Simulation summary

zinc-blende GeSi, sodium substituting for germanium (Na(Ge)) by DD-RSH-CAM -> nearest-neighbour Na–Si distance, charge state -1 2.71 Å, sodium displacement from the lattice site in the -1 charge state 1.23 Å, nearest-neighbour Na–Si distance, charge state -2 2.69 Å, sodium displacement from the lattice site in the -2 charge state 1.20 Å
diamond cubic Si (space group Fd-3m), Na on Si's site by DD-RSH-CAM -> nearest-neighbour Na–Si distance, charge state -2 2.67 Å, sodium displacement from the lattice site in the -2 charge state 1.08 Å